Calculated properties

Formula & Space group & System & Functional & Remark & Axial part b of the tungsten-183 hyperfine interaction (A∥ = a_iso + 2b) [MHz] \\
\hline
monoclinic HfO2 & P21/c & Al on Hf's site next to W on Hf's site, charge -2, spin 3/2, about C1 symmetry, nucleus: W with 6 O at 2.02 to 2.23 Å, part of the defect and with the most spin & DFT-HSE06 & transition-metal guests' couplings missed their lab check; the orbital term is left out, and may be large; the isotropic part lacks core polarization; in a test radical the isotropic part was over 25% off the all-electron value & 1.77 \\